Computed values

With r2SCAN+D3(BJ), we obtain for Mo2Re2S5Te3 (No. 6) a density of states within about 0.4 eV of the Fermi level of 0.398 states/eV per atom. With r²SCAN, we obtain for a (11-20)-oriented surface of ordered AlP0.25As0.75 (No. 156) (6.0 Å thick layer) a surface energy of 0.86 J/m². Calculations on the (110) surface of TiNb2Mn3 (P4/mmm) (6.4 Å film) with mBEEF (remark: doubtful) yield a magnetic moment of 0.66 μB per atom. With r²SCAN, we obtain for a (110) thin film of Sr3Pd2Ge4 (approximately 8 Å thick, indexed in the unit cell of the ordered structure) a density of states within about 0.2 eV of the Fermi level of 0.587 states/eV per atom. With DFT-LDA, we obtain for CsRb2MgBr5 (No. 71) an electron effective mass of 0.34 electron masses. Calculations on a (010)-oriented surface of CaAl2O4 (No. 11) (3.8 Å thick layer) with HSE yield an electron affinity of 1.28 eV. Calculations on MgMnTeSe (No. 25) with DFT-LDA yield a volume of 27.3 Å³ per atom. With r2SCAN+D3(BJ), we obtain for a two-dimensional crystal of TaMoSe4 (No. 51) (3-layer stack) a cleavage energy of 0.49 J/m². Calculations on a (10-10)-oriented surface of Nb6FeAs2 (No. 189) (6.1 Å thick layer) with r²SCAN yield a surface energy of 1.80 J/m². Calculations on the (110) surface of MgRuGa (I4mm) (11.2 Å film) with HSE yield a calculated band gap of 0.00 eV. Calculations on a (100)-oriented surface of AgAl (No. 12) (4.1 Å thick layer) with r2SCAN+D3(BJ)+SOC yield a calculated band gap of 0.00 eV. With rMS-RPBEl, we obtain for CrSeBr (No. 156) a magnetic moment of 1.00 μB per atom. Calculations on a neutral selenium monovacancy in Li2TlAlSe4 (No. 82) (supercell size: 32 atoms, reference: pure elements) with r2SCAN+D4 yield a formation energy of 2.07 eV. With MS-PBEl, we obtain for Ta4Se7S (Cm) a density of states within about 0.4 eV of the Fermi level of 0.493 states/eV per atom. With GGA-PBEsol, we obtain for a (110)-oriented surface of CoPtCu (No. 99) (7.6 Å thick layer) a magnetic moment of 0.65 μB per atom. With GGA-PBEsol, we obtain for fergusonite DyNbO4 a volume of 12.1 Å³ per atom.